Relaxed structures from a DFT study of As on Se's site at the Se core of the 30° Shockley partial in ZnSe (F-43m)

They can include metastable forms and reference structures, such as a clean host or a free molecule. Learned potentials proposed many of the starting structures, and made any amorphous part.

The defect in the dipole's cell (AsSe287Zn288, charge +3), relaxed in r2SCAN:
576
Lattice="21.4935 -19.6491 0.9503 20.2659 19.6491 -1.1305 0 0 16.0278" pbc="T T T"
Se 11.001 9.376 -0.545
Zn 27.21 10.172 -0.52
Se 27.193 12.6 -0.476
Se 15.675 6.114 -0.386
Se 22.646 6.112 -0.353
Zn 18.002 6.924 -0.351
Zn 24.942 6.936 -0.413
Se 17.973 9.377 -0.38
Se 24.907 9.373 -0.429
Zn 13.327 10.19 -0.444
Zn 20.288 10.195 -0.377
Se 20.289 12.649 -0.353
Se 13.349 12.659 -0.439
Zn 15.679 13.465 -0.365
Zn 22.598 13.466 -0.383
Zn 22.717 3.67 -0.273
Se 22.618 15.922 -0.308
Zn 18.064 16.762 -0.267
Se 25.239 -0.428 -0.079
Zn 20.602 0.401 -0.098
Zn 27.487 0.458 -0.101
Se 16.159 -3.699 0.128
Zn 25.422 -2.884 0.111
Se 30.201 -3.626 0.225
Zn 11.373 -2.904 0.218
Se 13.906 -6.961 0.333
Zn 30.181 -6.125 0.318
Zn 9.283 -6.438 0.539
Se 9.27 -4.037 0.646
Zn 32.553 -2.912 0.571
Se 37.227 -3.719 0.66
Zn 4.653 -2.919 0.762
Se 4.749 -0.44 0.845
Se 39.7 -0.425 0.808
Se 32.773 -0.419 0.856
Zn 2.472 0.447 0.941
Zn 37.415 0.417 0.856
Se 37.585 2.865 1.057
Zn 5.107 3.693 1.228
Zn 33.082 3.789 1.203
Se 33.063 6.206 1.274
Zn 30.742 0.665 1.401
Zn 7.514 6.906 1.385
Se 9.915 2.802 1.472
Se 30.753 3.03 1.452
Se 12.186 6.11 1.534
Zn 28.407 7.001 1.462
Se 28.401 9.427 1.477
Zn 26.043 13.427 1.538
Zn 12.235 3.662 1.641
Se 26.123 6.144 1.588
Zn 14.512 6.929 1.615
Se 14.495 9.385 1.57
Se 21.446 9.378 1.626
Zn 16.818 10.196 1.622
Zn 23.753 10.191 1.583
Se 23.737 12.638 1.612
Se 16.832 12.655 1.64
Se 16.931 2.846 1.71
Se 23.889 2.849 1.739
Zn 19.25 3.664 1.735
Zn 26.156 3.709 1.66
Se 19.172 6.112 1.66
Zn 21.481 6.93 1.65
Zn 19.151 13.475 1.658
Se 19.197 15.933 1.731
Zn 21.511 16.769 1.715
Se 14.8 -0.432 1.923
Se 21.771 -0.424 1.918
Se 28.705 -0.411 1.927
Zn 10.276 0.418 1.896
Zn 17.135 0.401 1.895
Zn 24.058 0.407 1.906
Se 8.055 -0.712 2.044
Se 24.259 -16.768 2.11
Zn 19.637 -15.942 2.132
Se 19.62 -3.686 2.077
Se 26.634 -3.675 2.136
Zn 14.955 -2.912 2.099
Zn 21.927 -2.875 2.07
Se 19.698 -13.493 2.204
Se 26.662 -13.507 2.228
Zn 22.015 -12.668 2.187
Se 22.037 -10.215 2.202
Zn 17.41 -9.396 2.242
Zn 24.354 -9.402 2.22
Se 17.378 -6.948 2.218
Se 24.349 -6.943 2.18
Zn 19.688 -6.139 2.165
Zn 26.669 -6.147 2.227
Se 12.641 -3.67 2.21
Zn 28.957 -2.895 2.184
Zn 15.117 -12.642 2.292
Se 29.018 -10.268 2.306
Se 15.095 -10.205 2.327
Se 31.349 -6.952 2.341
Zn 12.719 -6.132 2.319
Zn 31.333 -9.433 2.394
Zn 10.462 -9.456 2.506
Zn 33.685 -6.175 2.51
Se 10.449 -7.026 2.574
Se 33.733 -3.698 2.577
Zn 8.092 -3.142 2.573
Se 5.761 -3.775 2.746
Zn 36.085 -2.899 2.668
Se 36.243 -0.433 2.848
Zn 5.925 0.41 2.826
Zn 40.858 0.421 2.825
Zn 33.995 0.461 2.881
Se 1.391 -0.419 2.956
Zn 36.476 3.717 3.073
Se 6.321 2.815 3.197
Se 34.154 2.888 3.185
Zn 31.912 7.005 3.302
Zn 8.69 3.604 3.436
Se 8.676 6.076 3.412
Zn 29.554 3.817 3.473
Se 29.589 6.226 3.454
Zn 10.998 6.922 3.524
Se 11.003 9.392 3.464
Zn 27.234 10.238 3.489
Se 27.223 12.681 3.532
Se 15.696 6.127 3.626
Zn 24.953 6.963 3.595
Se 17.986 9.391 3.628
Se 24.932 9.406 3.579
Zn 13.33 10.199 3.567
Zn 20.3 10.208 3.633
Se 13.352 12.667 3.57
Zn 15.682 13.47 3.645
Zn 22.615 13.486 3.628
Se 13.453 2.865 3.651
Se 27.331 2.885 3.669
Zn 15.779 3.679 3.71
Zn 22.722 3.681 3.734
Se 22.658 6.127 3.655
Zn 18.015 6.939 3.661
Se 20.305 12.663 3.656
Se 22.656 15.943 3.701
Zn 18.067 16.763 3.745
Se 20.427 2.852 3.752
Se 11.381 -0.446 3.884
Se 18.294 -0.419 3.903
Se 25.241 -0.426 3.925
Zn 13.659 0.439 3.932
Zn 20.595 0.407 3.9
Zn 27.488 0.46 3.906
Se 20.775 -16.776 4.126
Zn 23.096 -15.941 4.116
Se 16.127 -3.679 4.114
Se 23.112 -3.683 4.086
Zn 18.436 -2.871 4.062
Zn 25.424 -2.882 4.117
Se 23.171 -13.488 4.185
Zn 18.56 -12.665 4.216
Zn 25.493 -12.668 4.22
Se 18.563 -10.216 4.239
Se 25.525 -10.212 4.226
Zn 20.877 -9.4 4.206
Se 20.857 -6.947 4.172
Se 27.861 -6.941 4.243
Zn 16.205 -6.133 4.216
Zn 23.17 -6.14 4.174
Se 30.202 -3.624 4.232
Zn 11.514 -2.906 4.244
Se 16.243 -13.489 4.281
Zn 13.935 -9.383 4.334
Zn 27.853 -9.416 4.29
Se 13.895 -6.937 4.315
Zn 30.182 -6.122 4.324
Se 11.631 -10.217 4.492
Zn 9.259 -6.142 4.556
Se 9.223 -3.68 4.628
Zn 32.554 -2.911 4.579
Se 37.23 -3.716 4.669
Zn 4.699 -2.882 4.785
Se 39.704 -0.425 4.82
Se 4.881 -0.42 4.87
Se 32.775 -0.418 4.864
Zn 37.419 0.418 4.865
Zn 2.577 0.426 4.95
Se 37.587 2.866 5.063
Zn 5.106 3.69 5.177
Zn 33.085 3.789 5.212
Se 33.069 6.206 5.285
Zn 30.745 0.666 5.41
Zn 7.495 6.95 5.38
Se 9.915 2.827 5.475
Se 30.756 3.031 5.46
Se 12.191 6.128 5.544
Zn 28.41 7.026 5.466
Se 28.404 9.456 5.481
Zn 12.234 3.674 5.621
Se 26.129 6.158 5.594
Zn 14.518 6.937 5.618
Se 14.502 9.395 5.577
Se 21.466 9.399 5.633
Zn 16.825 10.205 5.629
Zn 23.772 10.225 5.589
Se 16.841 12.664 5.647
Se 23.771 12.675 5.62
Zn 26.076 13.498 5.552
Se 16.957 2.861 5.727
Se 23.894 2.857 5.745
Zn 19.265 3.679 5.749
Zn 26.16 3.722 5.666
Se 19.188 6.128 5.67
Zn 21.495 6.95 5.658
Zn 19.161 13.484 5.665
Se 19.214 15.942 5.738
Zn 21.531 16.781 5.721
Se 14.839 -0.412 5.914
Se 21.775 -0.42 5.913
Se 28.706 -0.408 5.934
Zn 10.25 0.401 5.861
Zn 17.134 0.414 5.892
Zn 24.06 0.413 5.908
Se 24.264 -16.773 6.104
Zn 19.64 -15.942 6.138
Se 19.613 -3.681 6.073
Se 26.634 -3.673 6.142
Zn 14.967 -2.865 6.117
Zn 21.92 -2.871 6.071
Se 19.701 -13.492 6.211
Se 26.659 -13.501 6.213
Zn 22.018 -12.666 6.191
Se 22.039 -10.213 6.209
Zn 17.412 -9.391 6.246
Zn 24.356 -9.4 6.224
Se 17.375 -6.943 6.213
Se 24.35 -6.941 6.186
Zn 19.686 -6.134 6.168
Zn 26.67 -6.144 6.232
Zn 28.958 -2.893 6.191
Zn 15.121 -12.639 6.295
Se 15.099 -10.202 6.323
Se 29.013 -10.234 6.308
Se 31.352 -6.941 6.349
Zn 12.738 -6.136 6.331
Se 12.675 -3.691 6.252
Zn 31.335 -9.421 6.403
Zn 10.449 -9.383 6.491
Se 10.429 -6.941 6.537
Zn 33.688 -6.169 6.519
Se 33.736 -3.693 6.585
Zn 36.089 -2.897 6.677
Zn 8.115 -2.843 6.708
Se 5.828 -3.7 6.768
Zn 40.88 0.421 6.825
Se 8.193 -0.413 6.917
Se 36.25 -0.432 6.857
Zn 5.96 0.489 6.913
Zn 34.001 0.46 6.889
Se 1.42 -0.408 6.953
Zn 36.481 3.72 7.08
Se 6.269 2.912 7.197
Se 34.16 2.886 7.191
Zn 31.905 7.028 7.298
Zn 8.642 3.681 7.387
Se 8.662 6.138 7.4
Zn 29.554 3.823 7.477
Se 29.589 6.234 7.455
Zn 10.998 6.932 7.528
Se 11.007 9.402 7.473
Zn 27.235 10.256 7.496
Se 27.233 12.697 7.541
Se 13.459 2.856 7.637
Se 15.697 6.132 7.632
Zn 24.959 6.974 7.601
Se 17.991 9.397 7.635
Se 24.936 9.418 7.586
Zn 13.334 10.204 7.573
Zn 20.306 10.216 7.638
Se 13.357 12.671 7.577
Zn 22.626 13.499 7.634
Se 27.332 2.889 7.673
Zn 15.774 3.683 7.714
Zn 22.731 3.69 7.742
Se 22.665 6.136 7.663
Zn 18.016 6.944 7.666
Se 20.315 12.671 7.662
Zn 15.687 13.474 7.651
Se 22.671 15.954 7.711
Zn 18.078 16.769 7.75
Se 20.44 2.858 7.762
Se 11.464 -0.436 7.891
Se 18.325 -0.415 7.893
Se 25.239 -0.424 7.931
Zn 13.721 0.425 7.94
Zn 20.615 0.412 7.902
Zn 27.486 0.463 7.911
Se 20.779 -16.775 8.13
Zn 23.102 -15.941 8.111
Se 16.142 -3.684 8.118
Se 23.108 -3.68 8.089
Zn 18.442 -2.865 8.068
Zn 25.421 -2.881 8.123
Se 23.173 -13.488 8.188
Zn 18.563 -12.662 8.223
Zn 25.496 -12.671 8.214
Se 18.563 -10.213 8.245
Se 25.526 -10.211 8.231
Zn 20.879 -9.398 8.213
Se 20.854 -6.944 8.177
Zn 16.21 -6.132 8.217
Zn 23.168 -6.138 8.18
Se 30.202 -3.62 8.239
Se 16.246 -13.485 8.287
Zn 13.938 -9.399 8.336
Zn 27.848 -9.403 8.299
Se 13.908 -6.961 8.316
Se 27.859 -6.931 8.252
Zn 30.183 -6.117 8.332
Zn 11.544 -2.86 8.289
Se 11.618 -10.19 8.474
Zn 9.278 -6.144 8.569
Zn 32.554 -2.909 8.585
Se 9.268 -3.7 8.665
Se 37.238 -3.712 8.676
Zn 4.71 -2.848 8.789
Se 39.725 -0.42 8.827
Se 4.841 -0.387 8.92
Se 32.772 -0.416 8.868
Zn 37.435 0.419 8.872
Zn 9.434 0.347 9.032
Zn 2.55 0.438 8.98
Se 37.593 2.868 9.071
Zn 5.076 3.724 9.186
Zn 33.084 3.789 9.212
Se 33.068 6.206 9.275
Zn 30.74 0.666 9.411
Se 9.808 2.8 9.388
Zn 7.487 6.966 9.383
Se 30.755 3.031 9.462
Se 12.165 6.072 9.541
Zn 28.41 7.021 9.471
Se 28.404 9.45 9.483
Zn 12.178 3.592 9.576
Se 26.129 6.157 9.6
Zn 14.49 6.911 9.617
Se 14.493 9.376 9.583
Se 21.466 9.402 9.64
Zn 16.816 10.196 9.633
Zn 23.773 10.228 9.597
Se 23.775 12.679 9.628
Zn 26.079 13.507 9.557
Se 16.963 2.86 9.729
Zn 26.16 3.72 9.672
Se 19.188 6.131 9.675
Zn 21.495 6.952 9.664
Se 16.838 12.657 9.653
Zn 19.158 13.482 9.669
Se 19.216 15.941 9.744
Zn 21.534 16.782 9.726
Se 23.895 2.856 9.754
Zn 19.268 3.683 9.753
Se 14.921 -0.425 9.911
Se 21.777 -0.419 9.926
Se 28.703 -0.408 9.939
Zn 17.188 0.415 9.885
Zn 24.062 0.412 9.918
Se 24.244 -16.76 10.116
Zn 19.647 -15.943 10.145
Se 19.614 -3.68 10.082
Se 26.632 -3.673 10.149
Zn 14.976 -2.877 10.121
Zn 21.922 -2.871 10.079
Se 19.704 -13.492 10.218
Se 26.649 -13.475 10.229
Zn 22.023 -12.67 10.198
Se 22.04 -10.215 10.216
Zn 24.358 -9.402 10.231
Se 17.373 -6.942 10.222
Se 24.349 -6.942 10.193
Zn 19.684 -6.133 10.176
Zn 26.669 -6.145 10.244
Zn 28.956 -2.893 10.198
Zn 15.121 -12.639 10.302
Se 15.097 -10.201 10.334
Se 29.011 -10.22 10.319
Zn 17.41 -9.39 10.251
Zn 12.753 -6.169 10.33
Se 12.705 -3.743 10.268
Zn 31.336 -9.418 10.41
Se 31.352 -6.939 10.357
Zn 10.45 -9.394 10.495
Se 10.437 -6.957 10.549
Zn 33.688 -6.169 10.525
Se 33.735 -3.692 10.591
Zn 8.161 -2.888 10.725
Zn 36.087 -2.896 10.68
Se 5.845 -3.688 10.773
Zn 40.888 0.421 10.847
Se 36.244 -0.43 10.855
Zn 5.954 0.467 10.946
Zn 33.996 0.464 10.891
Se 1.431 -0.408 10.993
Se 8.205 -0.426 10.997
Zn 36.479 3.72 11.085
Se 6.238 2.9 11.199
Se 34.155 2.89 11.196
Zn 8.59 3.681 11.325
Zn 31.912 7 11.296
Se 8.657 6.128 11.398
Zn 29.554 3.814 11.482
Se 29.589 6.223 11.458
Zn 10.997 6.916 11.519
Se 11.004 9.387 11.476
Zn 27.234 10.234 11.499
Se 27.228 12.674 11.541
Se 13.437 2.826 11.615
Se 15.684 6.117 11.632
Zn 24.954 6.964 11.607
Se 17.981 9.388 11.64
Se 24.932 9.406 11.592
Zn 13.329 10.195 11.576
Zn 20.296 10.209 11.642
Se 13.352 12.663 11.582
Zn 22.619 13.492 11.638
Se 11.615 -0.626 11.68
Se 27.331 2.883 11.679
Zn 15.756 3.668 11.701
Zn 22.726 3.683 11.749
Se 22.659 6.128 11.669
Zn 18.004 6.935 11.668
Se 20.307 12.665 11.668
Zn 15.681 13.467 11.655
Se 22.671 15.951 11.716
Se 20.433 2.853 11.771
Zn 18.065 16.762 11.751
Se 18.327 -0.42 11.916
Se 25.238 -0.427 11.941
Zn 13.733 0.401 11.885
Zn 20.618 0.408 11.919
Zn 27.486 0.459 11.919
Se 20.78 -16.775 12.144
Zn 23.101 -15.94 12.13
Se 16.144 -3.687 12.138
Se 23.109 -3.683 12.097
Zn 18.448 -2.872 12.081
Zn 25.421 -2.884 12.131
Se 23.174 -13.487 12.203
Zn 18.561 -12.663 12.228
Zn 25.493 -12.662 12.233
Se 25.525 -10.206 12.245
Zn 20.877 -9.4 12.218
Se 20.853 -6.946 12.183
Zn 16.21 -6.138 12.229
Zn 23.168 -6.142 12.188
Se 30.201 -3.622 12.246
Se 16.244 -13.486 12.294
Se 18.561 -10.214 12.251
Zn 27.852 -9.412 12.32
Se 13.904 -6.955 12.344
Se 27.86 -6.938 12.264
Zn 30.182 -6.119 12.341
Zn 11.571 -2.926 12.329
Zn 13.94 -9.396 12.351
Se 11.631 -10.223 12.462
Zn 9.271 -6.162 12.576
Zn 32.553 -2.909 12.592
Zn 9.853 0.585 12.553
Se 9.263 -3.717 12.719
Se 37.228 -3.718 12.68
Zn 4.719 -2.871 12.796
Se 39.695 -0.425 12.821
Se 32.774 -0.416 12.875
Zn 37.412 0.421 12.873
Se 4.92 -0.404 12.996
Zn 2.598 0.425 13.015
Se 37.586 2.868 13.078
Zn 5.082 3.726 13.195
Zn 33.082 3.789 13.222
Se 33.063 6.205 13.289
Zn 30.742 0.664 13.419
Se 9.803 2.825 13.368
Zn 7.507 6.921 13.414
Se 30.754 3.029 13.47
Zn 12.187 3.601 13.541
Se 12.164 6.068 13.546
Zn 28.407 6.999 13.475
Se 28.4 9.425 13.487
Se 26.123 6.143 13.606
Zn 14.491 6.907 13.619
Se 14.487 9.369 13.589
Se 21.445 9.38 13.645
Zn 16.81 10.188 13.64
Zn 23.752 10.194 13.6
Se 23.741 12.64 13.633
Zn 26.052 13.421 13.561
Se 16.935 2.844 13.733
Zn 26.157 3.708 13.679
Se 19.171 6.114 13.679
Zn 21.48 6.932 13.669
Se 16.829 12.649 13.659
Zn 19.147 13.472 13.674
Se 19.196 15.93 13.746
Zn 21.509 16.768 13.722
Se 23.891 2.848 13.76
Zn 19.25 3.667 13.758
Se 14.879 -0.457 13.913
Se 21.774 -0.424 13.942
Se 28.704 -0.411 13.948
Zn 17.18 0.401 13.9
Zn 24.06 0.406 13.928
Se 24.259 -16.769 14.133
Se 19.619 -3.685 14.094
Zn 21.926 -2.875 14.088
Zn 19.64 -15.94 14.153
Se 19.7 -13.491 14.226
Se 26.655 -13.481 14.245
Zn 22.018 -12.667 14.207
Se 22.037 -10.213 14.224
Zn 24.356 -9.403 14.245
Se 17.375 -6.948 14.232
Se 24.348 -6.943 14.202
Zn 19.686 -6.138 14.185
Se 26.633 -3.675 14.158
Zn 14.994 -2.918 14.155
Zn 28.956 -2.895 14.206
Zn 15.117 -12.643 14.31
Se 29.017 -10.255 14.334
Se 15.094 -10.205 14.346
Zn 17.409 -9.396 14.26
Zn 26.668 -6.147 14.253
Se 12.698 -3.716 14.335
Zn 31.335 -9.43 14.416
Se 31.35 -6.95 14.363
Zn 12.747 -6.166 14.367
Zn 10.463 -9.465 14.48
Se 10.457 -7.037 14.517
Zn 33.685 -6.174 14.531
Se 33.732 -3.697 14.598
Zn 36.084 -2.899 14.687
Se 5.774 -3.782 14.786
Zn 8.091 -3.086 14.811
Zn 40.84 0.426 14.833
Se 36.242 -0.433 14.865
Zn 33.994 0.462 14.902
Se 1.368 -0.419 14.959
Zn 6.008 0.531 15.009
Zn 36.475 3.719 15.094
Se 6.279 2.916 15.222
Se 34.153 2.888 15.205
Zn 31.907 7.005 15.314
Zn 8.659 3.557 15.444
Se 8.683 6.04 15.425
Zn 29.553 3.813 15.491
Se 29.586 6.222 15.47
Zn 10.997 6.905 15.534
As 8.207 -0.744 15.618
Se 13.385 2.841 15.646
Se 10.657 -0.54 15.66
Se 27.33 2.881 15.688
Zn 15.752 3.675 15.712
Se 20.422 2.844 15.774
Se 18.303 -0.424 15.937
Zn 14.089 0.575 15.895
Se 20.776 -16.774 16.15
Zn 23.1 -15.938 16.138
Se 23.11 -3.684 16.107
Zn 18.461 -2.874 16.092
Se 23.171 -13.488 16.209
Zn 18.558 -12.664 16.236
Zn 20.875 -9.401 16.227
Se 20.854 -6.947 16.192
Zn 16.215 -6.153 16.242
Zn 23.168 -6.141 16.196
Se 16.241 -13.487 16.303
Zn 25.494 -12.676 16.251
Se 18.56 -10.215 16.26
Se 25.525 -10.217 16.254
Zn 27.854 -9.421 16.323
Se 27.86 -6.946 16.269
Zn 13.932 -9.405 16.362
Se 11.62 -10.216 16.493
